{"formula": "MgCd2SeTe2", "sg": "P3m1", "xc": "MS-PBEl", "V/N [Å³ per atom]": 32.7}
{"formula": "Li2PbRaSe4", "sg": "I-42m", "xc": "PBEsol", "remark": "without LO-TO splitting", "highest optical phonon frequency at Γ [1/cm]": 294}
{"formula": "CN2O2Y2", "sg": "P63/mmc", "case": "[0001] axis strained uniaxially by +1.5%", "xc": "HSE06+BSE", "EB of the lowest-lying direct exciton [eV]": 0.742, "refractive index at λ = 589 nm from the Bethe–Salpeter equation": 2.051}
{"formula": "SrAuSb", "sg": "P-6m2", "case": "+0.8% uniaxial strain along [11-20]", "xc": "MACE-MPA-0 (machine-learned potential)", "lowest q = 0 optical phonon frequency ν_opt (minus sign if imaginary) [1/cm]": 27.88}
{"formula": "K2O4PbZn", "sg": "P2/m", "case": "constrained to the K2CdPbO4 lattice", "xc": "GW (G₀W₀@r²SCAN)", "theoretical band-gap energy [eV]": 2.13}
{"formula": "Al2Pd3Y", "sg": "P6/mmm", "xc": "r2SCAN", "ΔHf [eV per atom]": -0.91}
{"formula": "ordered Sc0.5Ga0.5N", "sg": "R-3m", "case": "at a pressure of 5 GPa", "xc": "M05-2X", "theoretical band-gap energy [eV]": 5.57}
{"formula": "Hf3Ti2In", "sg": "Cmmm", "xc": "AM05", "theoretical band-gap energy [eV]": 0.00}